At the DFT-r2SCAN level, a Pd$_\text{Ir}$ center in D019 Ir$_{3}$Mo (1 in every 18 substituted) shows an a of 5.505 Å, a unit-cell parameter c of 4.393 Å, an average nearest-neighbor distance at the 12-coordinate dopant site of 2.746 Å and a relative variation of the volume per atom of 0.170 %.
At the DFT-r2SCAN level, AlCoNb in Amm2, No. 38 shows an a of 7.908 Å, a lattice parameter b of 4.996 Å and a unit-cell parameter c of 8.424 Å.
According to DFT-r2SCAN, ordered AgSn$_{0.5}$Si$_{0.5}$Te$_{2}$ in Fmm2, No. 42 has an a of 8.487 Å, a lattice parameter b of 10.15 Å and a unit-cell parameter c of 11.89 Å.
According to DFT-r2SCAN, AgIrScZr in F$\bar{4}$3m, No. 216 has an a of 6.657 Å.